DFT results

| Compound | Functional | Remark | Result |
|---|---|---|---|
| one nickel atom on free-standing monolayer 1H-MoS$_2$ with one molybdenum vacancy | RPBE on r2SCAN+rVV10 geometries | the same calculation in r2SCAN+rVV10 missed its lab check | −ΔE$_{ads}$ at the most stable site, relative to the free atom 6.53 eV; E$_{TS}$ − E$_{free}$ atom for penetration through the sheet -6.41 eV; ΔE at the most stable site, relative to an adatom on the defect-free sheet -3.88 eV; energy of the penetration transition state referenced to the adatom on the pristine sheet -3.76 eV |
| individual V atom on a free-standing 1H-WS$_2$ membrane with a hole of one W atom and the six S atoms bonded to it | HSE06+rVV10 on r2SCAN+rVV10 geometries | the same calculation in r2SCAN+rVV10 missed its lab check; the empty opening is metastable | −ΔE$_{ads}$ at the most stable site, relative to the free atom 6.46 eV; ΔE at the most stable site, relative to an adatom on the defect-free sheet -4.94 eV |
| one Ni atom on free-standing monolayer 1T-PtSe2 with one Pt vacancy | HSE06+rVV10 on r2SCAN+rVV10 geometries | the same calculation in r2SCAN+rVV10 missed its lab check; a much deeper state that heals the lattice may be missing; a lower state that displaces an atom of the sheet isn't counted | −ΔE$_{ads}$ at the most stable site, relative to the free atom 4.11 eV |
| one Ni atom on suspended single-layer 1H-WSe$_2$ with two adjacent Se2 double vacancies, each an empty column | HSE06+rVV10 on r2SCAN+rVV10 geometries | the same calculation in r2SCAN+rVV10 missed its lab check | −ΔE$_{ads}$ at the most stable site, relative to the free atom 3.47 eV; E$_{TS}$ − E$_{free}$ atom for penetration through the sheet -2.32 eV; ΔE at the most stable site, relative to an adatom on the defect-free sheet -1.68 eV; energy of the penetration transition state referenced to the adatom on the pristine sheet -0.53 eV |